- CsSr2Cr2F11 in I4/mmm, No. 139: r²SCAN+U density of states effective mass for electrons 4.3 m0, N_C (300 K) 2.2e+20 cm⁻³, energy separation to the next conduction band of the same spin 0.19 eV, hole density-of-states effective mass 28 m0, VB effective density of states at 300 K 3.7e+21 cm⁻³, E(VB) − E(VB−1) in the spin channel of the valence-band maximum 0.00 eV
- CuAu5Bi in P4/mmm, No. 123: DFT (r2SCAN) ħω_p (intraband, unscreened) 6.59 eV, unscreened plasma energy (minimum over polarisation directions) 6.23 eV, plasmonic figure of merit −ε′/ε″ at 633 nm 0.91, percentage of solar radiation absorbed by an opaque slab 25 %, visible light transmittance of a 10 nm film 28 %, hyperbolic bandwidth 0.00 eV
- RuO4 (ruthenium tetraoxide) in C2/c, No. 15: r²SCAN+rVV10 hole effective mass along b 4.3 m0, valence-band hole effective mass at an angle of 12° to the reciprocal axis c* 5.0 m0, effective hole mass along a direction 12° from the a axis 7.0 m0
- Zr6RhSb2 in P-62m, No. 189: DFT (r2SCAN) absorption cross section per particle volume (C_abs/V) for a small sphere immersed in water, 400 to 700 nm 15 μm²/μm³, absorption cross section per particle volume (C_abs/V) for a small sphere immersed in water, 700 to 1350 nm 4.4 μm²/μm³
- Ca2La3Pt2 in C2/m, No. 12: DFT (r2SCAN) Re ε_r at 633 nm wavelength -7.8, imaginary part of the dielectric function at 633 nm 13
- Pr2NF3 in C2/m, No. 12: DFT (r2SCAN) volume per atom 16 Å3/atom
- Ni6Ir2Si in C2/m, No. 12: DFT (r2SCAN) size of the spin moment per nickel atom with spin-orbit interaction included 0.63 Bohr magnetons, size of the spin moment per iridium atom with spin-orbit interaction included 0.29 Bohr magnetons, total spin magnetic moment with spin-orbit coupling 4.00 μB per formula unit
- TlBiMgBr6 in P-31c, No. 163: r²SCAN+rVV10 density of states effective mass for electrons 3.0 m0, N_C (300 K) 1.3e+20 cm⁻³, ΔE to next CB 0.00 eV, effective mass of a hole (m*_h) 1.2 m0, hole density-of-states effective mass 1.1 m0, VB effective density of states at 300 K 2.8e+19 cm⁻³
- Zr2WMn3 in R-3m, No. 166: DFT (r2SCAN) plasma energy 3.53 eV, rms band velocity at the Fermi level 3.60 ×10⁵ m/s, ρλ 15.8 ×10⁻¹⁶ Ω m², lowest free-carrier plasma energy 3.17 eV, largest principal plasma frequency 4.16 eV, ρλ along the most favorable axis 11.6 ×10⁻¹⁶ Ω m²
- Ge5Te6 in C2/m: r²SCAN+rVV10 ħω_p (intraband, unscreened) 3.65 eV, unscreened plasma energy (minimum over polarisation directions) 3.51 eV, lowest plasmon energy 16.70 eV, plasmonic figure of merit −ε′/ε″ at 633 nm 0.15, percentage of solar radiation absorbed by an opaque slab 35 %, visible light transmittance of a 10 nm film 12 %
- La3Mg4Ge4 in Immm, No. 71: DFT (r2SCAN) ħω_p (intraband, unscreened) 2.36 eV, unscreened plasma energy (minimum over polarisation directions) 2.19 eV, lowest plasmon energy 13.17 eV, percentage of solar radiation absorbed by an opaque slab 53 %, visible light transmittance of a 10 nm film 25 %, hyperbolic bandwidth 0.00 eV
- BaCa2ZnSe4 in Cmcm: r²SCAN+rVV10 hole effective mass along the c axis 0.37 m0, hole effective mass along the a axis 1.6 m0, hole effective mass along b 1.7 m0
- Nb3TeBr3Cl4 in P3m1, No. 156: r²SCAN+rVV10 Nb–Cl nearest-neighbor distance 2.43 Å, Nb–Br nearest-neighbor distance 2.66 Å, Nb–Te nearest-neighbor distance 2.69 Å
- Yb2Ti(BO3)2 in C2/m, No. 12: r²SCAN+U theoretical band gap E_g 0.2 eV
- BaAg4F12 in Im-3m: DFT (r2SCAN) total magnetic moment per atom 0.0 μB per atom
- BaTa2O6 (barium metatantalate) in P-31m, No. 162: DFT (r2SCAN) m_e* (∥ ab) 4.2 m0, electron effective mass along c 11 m0